Crystal  Case  Functional  Remark  Arrhenius E_a of the reaction from the adsorbed state at 400 °C [eV]  Base-10 logarithm of the unimolecular rate constant from the adsorbed state in s⁻¹ at 400 °C  log10 k_r (reverse reaction, k_r in s⁻¹) at 400 °C  log10 of the reactive uptake coefficient at 400 °C
amorphous SiO2 with 4.1×10¹⁴ OH/cm²  reaction [C2H5O]* + MoF6 → F* + [C2H5O]MoF5 at a full inhibitor layer of ethanol (bound by EtOH + OH* → C2H5O* + H2O; 3.4 per nm²), at a gas pressure of 10 Pa, in a 1.45 nm² simulation cell  transition-state theory on optB88-vdW//r2SCAN+rVV10  not checked against measurements; one patch of a glass that a learned potential made; the slab has a lower form; with estimated vibrations  0.88  4.7  1.4  -8.0